DFT results

rVV10 gives Pt2Ni2Cu3Ru (space group I4mm) a net magnetic moment of 0.09 μB/atom.

PET-OMat-S (machine-learned potential) predicts that Au₂Ag₇ (space group P6̄2m, no. 189) has a bulk modulus of 96 GPa.

DFT-PBEsol predicts that La₄Zn₂In(0001) (space group R3̄m, no. 166) (8.4 Å slab) has a work function of 2.44 eV.

DFT-r2SCAN predicts that Au₇Ag₅(010) (space group C2/m, no. 12) (13.0 Å slab) has a density of states within about 0.2 eV of the Fermi level of 0.262 states/eV per atom.

DFT-r2SCAN gives ordered W₀.₅Mo₀.₅SiC₂ (space group P3m1, no. 156) a formation energy of 0.13 eV/atom.

PBE0 gives ordered RbLiZnTe₁.₅S₀.₅ (space group C2, no. 5) (remark: doubtful: it includes the strain energy of another functional's geometry) an energy of mixing from RbLiZnTe2 and RbLiZnS2 in the I-4m2 structure of 18.93 meV/atom.

DFT-HSE06 gives Hf substituting for Cr (14-fold site) in Cr (space group Pm-3n) (1 in 32) a density of states within about 0.4 eV of the Fermi level of 0.455 states/eV per atom.

DFT-HSE06 predicts that Rb₂KTcO₄(100) (space group I4̄, no. 82) (9.5 Å slab) has an ionization energy of 3.74 eV.